Calculated properties

Q: What does LDA give for H4ScNF4 in I4/mcm, No. 140 (remark: doubtful)?
A: The directionally averaged hole effective mass (harmonic mean) is 1.485 m_e.

Task: estimate the LDA result for aluminium in Fm-3m, No. 225.
Answer: K_0 84 GPa
Experimentally, it has a bulk modulus of 75 GPa (adiabatic).

Q: What does MACE-MPA-0 (machine-learned potential) give for galena (PbS) in Fm-3m (remark: doubtful: it includes the strain energy of another functional's geometry)?
A: The energy relative to the Cmcm phase is -44.37 meV per atom.

Q: What does PET-OMAD-S (machine-learned potential) give for Ga3PAs2 in I-4m2, No. 119?
A: The volume per atom is 21.8 Å^3/atom.